Computed values

compound, system, method, remark, standard deviation (1σ) of the O K-edge absorption centroid shift over 35 sites [eV], average shift in the center of gravity of the O K-edge absorption relative to the same atom without the defect (3 sites with 1 Ga and 2 Zn nearest neighbors) [eV], average shift in the center of gravity of the O K-edge absorption relative to the same atom without the defect (5 sites with 1 Ga and 3 Zn nearest neighbors) [eV], average shift in the center of gravity of the O K-edge absorption relative to the same atom without the defect (3 sites with 2 In and 2 Zn nearest neighbors) [eV], "mean O K-edge center-of-mass shift with respect to the defect-free structure at the same site, 3 sites bonded to 1 In, 1 Ga and 1 Zn [eV]", "mean O K-edge center-of-mass shift with respect to the defect-free structure at the same site, 5 sites bonded to 1 In, 1 Ga and 2 Zn [eV]"
amorphous In-Ga-Zn oxide (In:Ga:Zn = 1:1:2), O atom (of those within 4 Å) whose 1s level changes most at an O vacancy (charge +2), r²SCAN with half a core hole, such values missed their lab check; a learned potential made the glass; some sites aren't minima in HSE06; most sites include a lasting rearrangement of the glass, 0.27, 0.01, -0.18, -0.19, 0.06, -0.01